crystal	space group	method	longest Bi bond length in the first coordination shell [Å]
Bi2OS2	Ibam	DFT-r2SCAN	2.343